Computed values

r²SCAN gives La5Pb3 (P63/mcm) a minimum optical phonon frequency ω_min at the Γ point (imaginary modes negative) of 11.79 cm⁻¹. GGA-PBEsol gives ordered CdSe0.5Te0.5 (No. 156) (-3% [1-100] uniaxial strain) a V/N of 30.6 Å³/atom. GGA-PBEsol predicts that NaLiTi4O6 (P-3m1) has a DOS near EF (about ±0.4 eV) of 0.340 states/eV per atom. GGA-PBE predicts that Mo6CoIr (Pm-3) (+1.5% biaxial strain in the (111) plane, other dimensions held) has a theoretical energy band gap of 0.00 eV.